SevenNet-0 (machine-learned potential) run on W3Mn [Fm-3m] finished: shear modulus (Hill average) = 39.06 GPa, Young's modulus (Hill average) = 112.0 GPa, highest zone-centre vibration of the computed cell = 130.1 cm⁻¹, energy of mixing from W and Mn in the Im-3m structure = -0.468 meV/atom, Poisson's ratio (Hill average) = 0.433, longitudinal speed of sound in a polycrystal = 4.501 km/s
PBE run on beta-Ge3N4(0001) slab, film thickness 6.2 Å finished: ionization energy = 6.2 eV
HSE03 run on ordered SnS0.5Se0.5 [P21/m] finished: computed smallest direct gap = 1.139 eV
PBEsol+SOC run on ordered Zr0.25Ti1.75N [Amm2] finished: density of states within about 0.4 eV of the Fermi level = 0.533 states/eV per atom
PBEsol run on MoN [P63/mmc], P substituting for N, 1 in 16 finished: density of states within about 0.4 eV of the Fermi level = 0.426 states/eV per atom
PBE run on K2TlIn [F-43m], (110) surface, 8.7 Å film finished: surface energy = 0.2 J/m2
LDA run on Al2Ga2InAs5(0 1 0) slab [Cm], film thickness 4.1 Å finished: surface energy = 0.7 J/m2
PBE run on Au4V [I4/m] finished: lattice constant a = 6.517 Å, lattice constant c = 4.044 Å, density = 16.22 g/cm³, mean distance to the nearest neighbour = 2.845 Å, shortest distance between two atoms = 2.839 Å; vs expt.: a = 6.4, c = 3.98 Å (Ni4Mo type)
MACE-MPA-0 (machine-learned potential) run on MgCdSe2 [I-42d] finished: energy of formation = -0.9 eV/atom
PW91 run on fluorite-type Al2Pt finished: density of states within about 0.4 eV of the Fermi level = 0.390 states/eV per atom
PET-OMAD-S (machine-learned potential) run on ordered Si0.5Ge0.5C [P-4m2] finished: volume = 11 Å³/atom
r2SCAN run on SnMn3, (0001) thin film, approximately 8 Å thick, with Fe on the outermost Mn sites finished: density of states within about 0.2 eV of the Fermi level = 0.987 states/eV per atom, spin polarisation near the Fermi level = -37.79 %, largest spin moment on one atom = 2.787 μB
LDA run on La3SrSi8 [C222] finished: energy of formation = -0.7 eV/atom
PBEsol run on Co4GeSi3 [R3], Pt substituting for Co (next to 6 Co, 1 Ge and 6 Si), 25% Pt finished: lattice constant a = 6.386 Å, lattice constant c = 7.990 Å, mean distance from the doped site to its 13 nearest neighbours = 2.629 Å, change in volume per atom = 8.290 %
PBEsol run on marcasite-type NaO2(0 1 0) slab, film thickness 13.9 Å finished: density of states within about 0.2 eV of the Fermi level = 1.155 states/eV per atom
PBE+D3(BJ) run on Zn2CdMgO4(0 1 0) slab [Cm], film thickness 8.3 Å finished: electron affinity = 4.3 eV